Crystal & Symmetry & Case & Theory & Remark & Result & experimental value \\
\hline
Ag3Sb & Pmm2 & Zn substituting for Ag (site 3 of 3), 16.7% Zn & PBEsol+D3(BJ) & - & density of states within about 0.4 eV of the Fermi level 0.304 states/eV per atom & - \\
zinc-blende indium monophosphide(110) surface & No. 216 & 12.5-Å-thick slab & PET-MAD-S 1.6 (machine-learned potential) & - & surface energy 0.72 J/m2 & surface energy 0.86 J/m² (single crystal, (110) face, indentation bend fracture) \\
orthorhombic PtGe$_2$ (platinum digermanide) & No. 58 & (010) surface plane, 9.3-Å-thick slab & optB86b-vdW & doubtful: it includes the strain energy of another functional's geometry & surface energy 1.42 J/m2 & - \\
trigonal SeTeZr & No. 164 & - & PBE+D2 & - & density of states within about 0.2 eV of the Fermi level 0.253 states/eV per atom & - \\